| crystal | system | method | remark | lowest single-hop barrier (charge -2, the spare oxide ion moves on) [eV] |
|---|---|---|---|---|
| amorphous indium gallium zinc oxide (In:Ga:Zn = 1:2:1 in atomic ratio) with interstitial oxygen | averaged across sites | hybrid DFT (HSE06) | a learned potential made the glass; not checked against measurements; it may sooner change its charge at some sites; a lower hop is often missed | 0.90 |